First-principles data

According to LDA, TiSi$_2$O$_6$ (space group #21) (+1.2% biaxial strain in the (100) plane) has an average electron effective mass of 2.77 m₀.
According to PW91, CdSiCS (space group #156) (-1.5% uniaxial strain along [0001], other dimensions held) has an average electron effective mass of 0.32 m₀.
According to mBJ, MgCdGeSiO6 (space group R3) (+3% biaxial strain in the (0001) plane, other dimensions held) has an average electron effective mass of 0.38 m₀.
According to rSCAN, Tl$_3$AsS$_3$ (space group #160) has an average electron effective mass of 0.34 m₀.
According to SCAN, beta-Sn$_3$N$_4$ has an average electron effective mass of 0.10 m₀.
According to TPSS, cubic GaN has an average electron effective mass of 0.14 m₀. Measurements on it find an electron mass of 0.15 m_e (zincblende).
According to PBEsol, Hf$_2$N$_2$S (space group #164) has an average electron effective mass of 0.43 m₀.
At the SCAN level, La$_3$Y$_3$TaNbO$_{14}$ (space group #1) (-1.6% biaxial strain in the (001) plane) (remark: doubtful) shows an average electron effective mass of 1.90 m₀.
At the WC level, Ba$_2$ZrSnO$_6$ (space group #225) shows an average electron effective mass of 0.44 m₀.
According to PBE, HfGeO$_4$ (space group #115) (at 16 GPa) has an average electron effective mass of 0.27 m₀.
At the PBE level, GaAl$_2$As$_3$ (space group #156) shows an average electron effective mass of 0.08 m₀.
At the r2SCAN+SOC level, Pb$_3$WO$_5$BrCl (space group #63) (-3% biaxial strain in the (010) plane) (remark: doubtful) shows an average electron effective mass of 1.78 m₀.